Calculated properties

DD-r2SCANH gives orthorhombic ordered Na$_{0.8}$Li$_{0.2}$I [Immm, #71] a computed largest eigenvalue gap in the neighborhood of the Fermi level of 6.174 eV and a computed HOMO-LUMO gap of 6.174 eV.
r²SCAN gives a (101)-oriented tetragonal FeNaP surface [P4/nmm, #129] (slab thickness = 6.5 Å) (remark: doubtful: it includes the strain energy of another functional's geometry) a γ$_{surf}$ of 0.98 J/m^2.
r²SCAN predicts that a (001)-oriented VLiSi$_2$O$_6$ clinopyroxene surface [C2/c, #15] (slab thickness = 9.9 Å) has an ionization energy of 5.44 eV.
r2SCAN+D3(BJ) gives a (100)-oriented tetragonal SnCuAg$_2$Se$_4$ surface [I$\bar{4}$2m, #121] (slab thickness = 14.2 Å) a work function Φ of 5.15 eV.
HSE06+D3 predicts that monoclinic Bi$_2$Sb$_4$STe$_8$ [Cm, #8] has a computed min. direct gap of 0.493 eV.
HISS predicts that monoclinic TiNb$_2$Ta$_4$C$_7$ [Cm, #8] has a DOS near E$_F$ (about ±0.4 eV) of 0.277 states/eV per atom.
SevenNet-0 (machine-learned potential) gives Na$_{\mathrm{Sn}}$[0] (6-fold site) in rhombohedral Sn$_2$NaKCl$_6$ [R3, #146] (relative to the pure elements, supercell of 30 atoms) a ΔE$_f$ of -1.44 eV.
PBEsol predicts that Te$_{\mathrm{Se}}$ in chalcopyrite silver gallium selenide (1 in every 16 substituted) has a substitutional energy of 0.47 eV.